hybrid DFT (HSE06) gives TiAg2 (space group No. 191) (remark: doubtful: it includes the strain energy of another functional's geometry) a structural energy difference relative to the P4/nmm form of 191.9 meV/atom.

DFT (LDA) gives BaZrN2 (space group No. 122) (remark: doubtful: it includes the strain energy of another functional's geometry) a structural energy difference relative to the P4/nmm form of 103.6 meV/atom.

PET-OMat-S (machine-learned potential) predicts that InBi (space group P63mc) has a structural energy difference relative to the P4/nmm form of 12.29 meV/atom.

TPSS gives TiVGe (space group No. 189) (remark: doubtful: it includes the strain energy of another functional's geometry) a structural energy difference relative to the P4/nmm form of 104.7 meV/atom.

WC gives V2Pd (space group No. 227) (remark: doubtful: it includes the strain energy of another functional's geometry) a structural energy difference relative to the P4/nmm form of 100.4 meV/atom.